compound; symmetry; functional; shear modulus [GPa]; Young's modulus [GPa]
rhombohedral Mo26Sb; R-3m, no. 166; r2SCAN meta-GGA; 91; 243
trigonal LaBiSbI3; P3, no. 143; r2SCAN+rVV10; 4; 12